| compound | case | functional | remark | result |
|---|---|---|---|---|
| decomposition of surface-bound CH₃CCH to surface-bound CH₂CCH and hydrogen adatom on Ir(100) | - | harmonic transition-state theory on optB88-vdW//rev-vdW-DF2 | the same calculation in rev-vdW-DF2 missed its lab check on barriers | log10 of the forward rate constant in s⁻¹ at 200 °C 6.2; log10 of the forward rate constant in s⁻¹ at 300 °C 7.4; log10 of the forward rate constant in s⁻¹ at 400 °C 8.2; base-10 logarithm of the per-site reverse rate constant in s⁻¹ at 300 °C and unit coverages 6.2; log10 of the reactive uptake coefficient per gas-surface collision at T = 300 °C 0.0 |
| N₂H₄* → NH₂NH* + H* on acac-precovered Mo(321) (1.8 acac/nm²) | 1.67 nm² cell, acac: acetylacetonate | harmonic transition-state theory on r²SCAN+rVV10//rev-vdW-DF2 | the same calculation in rev-vdW-DF2 missed its lab check on clean surfaces' barriers; the layer has a lower arrangement that the search missed | log10 of the forward rate constant in s⁻¹ at 200 °C 8.8; log10 of the forward rate constant in s⁻¹ at 300 °C 9.5; log10 of the forward rate constant in s⁻¹ at 400 °C 10.0; base-10 logarithm of the per-site reverse rate constant in s⁻¹ at 300 °C and unit coverages -3.9 |